At the r2SCAN meta-GGA level, Dy2Fe12As7 in P-6 shows a volume of 14.8 Å³/atom.
According to r2SCAN meta-GGA, SmGaSb2 in C2221 has a phonon-limited resistivity at 300 K of 38.0 μΩ cm.
At the Boltzmann equation in the hybrid HSE06 level, K4ZnSeS2 in P-1 (temperature: 200) shows a mean lattice thermal conductivity at 200 K by the Boltzmann equation in HSE06 of 0.56 W/(m K), a lattice thermal conductivity in its worst direction at 200 K by the Boltzmann equation in HSE06 of 0.43 W/(m K), a ratio of the best direction's lattice thermal conductivity to the worst's at 200 K by the Boltzmann equation in HSE06 of 1.63, a mean width of the phonons, as a share of their frequency, at 200 K by the Boltzmann equation in HSE06 of 6.38 % and a share of the lattice thermal conductivity that is tunnelling between modes at 200 K by the Boltzmann equation in HSE06 of 39.06 %.
According to r2SCAN meta-GGA, Al3Ge in Cmcm (NSP calculation) has a volume of 19.0 Å³/atom.
According to r2SCAN meta-GGA, ReIrBe2 in Fm-3m has a shear modulus of 93 GPa and a Young's modulus of 245 GPa.
At the the bands' velocities (r²SCAN, with PBEsol's spin-orbit correction) level, Sc4HfN5 in Immm shows a plasma energy in r2SCAN, with any correction for spin-orbit coupling of 4.48 eV.
According to r²SCAN+rVV10, HgSn8 in Pmm2 (temperature: 300) has a lattice thermal conductivity in its best direction at 300 K by the Boltzmann equation in r2SCAN of 2.38 W/(m K), a mean lattice thermal conductivity with one isotope of each element at 300 K by the Boltzmann equation in r2SCAN of 1.57 W/(m K), a share of the heat-carrying phonons' scattering that is by four-phonon collisions in r2SCAN with dispersion forces at 300 K of 27 %, a free path beyond which half of the heat is carried at 300 K by the Boltzmann equation in r2SCAN of 12.4 nm, a lattice thermal conductivity along a at 300 K by the Boltzmann equation in r2SCAN of 0.74 W/(m K) and a lattice thermal conductivity along b at 300 K by the Boltzmann equation in r2SCAN of 2.38 W/(m K).
At the HSE06 with spin-orbit coupling where it matters, over all directions level, tetragonal platinous sulfide shows a mean electron mass of 0.35 m_e.
At the Boltzmann equation in PET-MAD, on a structure that the potential relaxed and DFT didn't level, K4Al2O5 in P21/c (temperature: 300) shows a mean width of the phonons, as a share of their frequency, at 300 K by the Boltzmann equation in a learned potential of 9.66 %.
According to r2SCAN meta-GGA, RbLiScIn3Te6 in R3m has a bulk modulus of 37 GPa.
At the r2SCAN meta-GGA level, Rb10Ca2O7 in C2 shows an energy of formation of -1.42 eV/atom.
According to HSE06 hybrid DFT, ZnNi9O10 in P-1 (remark: without scattering by spins) has a lattice thermal conductivity along a at 300 K by the Boltzmann equation in HSE06 of 20.40 W/(m K), a lattice thermal conductivity along b at 300 K by the Boltzmann equation in HSE06 of 21.31 W/(m K), a lattice thermal conductivity along c at 300 K by the Boltzmann equation in HSE06 of 18.94 W/(m K), a mean lattice thermal conductivity with one isotope of each element at 300 K by the Boltzmann equation in HSE06 of 20.61 W/(m K) and a lattice thermal conductivity in its best direction at 300 K by the Boltzmann equation in HSE06 of 21.33 W/(m K).
According to HSE06 hybrid DFT, ZrSn3O8 in P2/m has a calculated band gap of 3.39 eV.
According to HSE06 with spin-orbit coupling, PbAl9P9Te2S36 in P1 has a spin splitting at the conduction edge in HSE06 of 290 meV, a linear coefficient of the conduction edge's spin splitting in HSE06 of 1.39 eV Å, a share of Rashba's pattern in the conduction edge's spins in HSE06 of 1 %, a share of the conduction edge's spins on one axis in HSE06 of 69 %, an overall share of the conduction edge's spins on one axis in HSE06 of 69 % and a valley splitting of the valence edge in HSE06 of 0.000 meV.
According to r²SCAN+rVV10, Sr6Sn2NF in Fm-3m has a density of 4.72 g/cm³, an energy above competing phases of -46 meV/atom and a cohesive energy of 3.81 eV/atom.
At the r²SCAN+U level, CaCo6O12 in C2/m shows a calculated band gap of 1.74 eV.
According to r2SCAN meta-GGA, TlLa2NbMo2O12 in P4/nbm has a volume of 14.9 Å³/atom.
According to r2SCAN meta-GGA, Mg5In in Cmcm has a ratio of the second-greatest to the greatest of the three principal plasma energies of 0.99, a share of sunlight that a flat surface absorbs of 10 %, a transmittance of daylight through a film 10 nm thick of 22 %, a plasmonic quality −ε1/ε2 at 633 nm of 2.98, a reflectance at 633 nm of 90 % and a contrast of the reflectance between polarisations at 633 nm of 1 points.
According to HSEsol, GeSbTe in P3m1 has a net moment of 0.00 μB/atom.
According to r²SCAN+U, SmMoO3 in Pnma (remark: 4f levels left out) has a calculated band gap of 3.04 eV.
At the r2SCAN meta-GGA level, the (001) face of ThSi2 (thorium disilicide) in I41/amd shows a surface energy of 0.95 J/m2.
At the r2SCAN meta-GGA level, Lu6RhN4 (114) in I4/mmm shows a surface energy of 1.44 J/m2.
At the DD-r²SCANH level, AlF3 in P6322 shows an excess of the least direct gap over the band gap by DD-r2SCANH of 0.01 eV.
At the HSE06 with spin-orbit coupling where it matters, at 300 K level, GaAlGe2Si4Te2 in P3m1 shows a density-of-states mass of the electrons in HSE06 of 1.46 mₑ.
According to r²SCAN+D4, Zr4N3Cl2 in P-3m1 has a density of 5.86 g/cm³ and a states at Fermi level of 0.487 per eV per atom.
According to r2SCAN meta-GGA, FePtSb6 in Pn-3 has a calculated band gap of 0.29 eV.
At the r2SCAN meta-GGA level, Co10Al3B8 in Immm shows a bulk modulus of 238 GPa.
At the r2SCAN meta-GGA level, ordered SnAs1.5P0.5 in Imm2 shows a volume of 27.0 Å³/atom.
According to HSE06 hybrid DFT, Ba3Sc2IrO9 in P-3m1 has a largest atomic moment of 1.22 μB, a magnetisation of 0.00 T and a lead of parallel spins over the best other order of -20 meV per magnetic atom.
At the r2SCAN meta-GGA level, Ni3Si (trinickel silicide) in Pm-3m shows a shear modulus of 117 GPa and a Young's modulus of 303 GPa. Measurements on it find a Young's modulus of 139.3 GPa.
According to r2SCAN meta-GGA, Ti6B2C3O2 in R-3m has a resistivity at 300 K of a square wire 8 nm wide in r2SCAN of 26.3 μΩ cm.
According to r2SCAN meta-GGA, Fe2CoNi8 in C2/m has a volume of 10.7 Å³/atom.